Computed values

| Compound | Case | Theory | Remark | Initial-state contribution to the Ti 2p3/2 core-level shift relative to the substrate peak [eV] |
|---|---|---|---|---|
| bare anatase TiO2(101) | surface Ti atom (bonded to 5 O, and to O of the adsorbate; 0.6 Å below the adsorbate-free surface's top heavy atom) beside intact adsorbed AlMe2(OiPr), coverage 0.86 per nm² | r2SCAN ΔSCF on r2SCAN+rVV10 geometries | its lab check passed, but had no case like this; less sure for a transition metal in a compound | -0.06 |